Task: estimate the r2SCAN meta-GGA result for Cu incorporated on the Hf sublattice ($\mathrm{Cu_{Hf}}$) in monoclinic HfO$_{2}$ (P2$_{1}$/c) (overall spin moment 2 μB when the defect charge is -1, 1 μB when it is -2, metastable arrangement when it is -1) (remark: such values missed their lab check).
Answer: relaxation energy in charge state -2, from the equilibrium geometry of charge state -1 1.09 eV